Calculated properties

bare W(110) versus 4H-SiC(0001), with one H on each top Si atom, initial uptake of tetrakis(dimethylamido)hafnium with no inhibitor, precursor at 10 Pa
functional: transition-state theory on r2SCAN+rVV10 (no better than guessing on published processes)
remark: this method missed its lab check on sticking probabilities; first steps on ideal surfaces, not a film's selectivity; this approach missed its lab check on selectivity; uptake on H-terminated SiC is rough; uptake on W(110) may be too high
log10 of the uptake rate on W(110) over that on H-terminated SiC (150 °C): 14.5
log10 of the uptake rate on W(110) over that on H-terminated SiC (250 °C): 13.6
log10 of the uptake rate on W(110) over that on H-terminated SiC (350 °C): 12.8